First-principles data

DFT (PBEsol) predicts that Mo migration in bulk Ir (remark: the same calculation in r2SCAN missed its lab check) has an energy of the substitutional Mo above the most stable state of Mo there of 0.00 eV and an energy of the pair of substitutional Mo and a vacancy on Ir sites above the most stable state of Mo there of 1.84 eV.